DFT results

compound & space group & system & theory & remark & result \\
\hline
silver nickel oxide (AgNiO$_2$) & - & (001) slab, approximately 7 Å thick, indexed in the ordered unit cell, with Au on the outermost Ag sites & DFT-PBEsol & - & work function 5.30 eV \\
(001) Ag$_4$BaAs$_2$ surface & P4$_2$/mnm, tetragonal & 6.4 Å thick film & DFT (r2SCAN) & - & density of states within about 0.2 eV of the Fermi level 0.272 states/eV per atom \\
(101) Ga$_2$Co$_3$V surface & P4/mmm, tetragonal & 10.4 Å thick film & vdW-DF2 & - & work function 4.63 eV \\
Co4NiPd3 & P-6m2 & - & DFT-PBEsol & doubtful & magnetocrystalline anisotropy (positive for an easy axis) 0.116 meV/atom; magnetocrystalline anisotropy per volume (positive for an easy axis) 1.528 MJ/m³ \\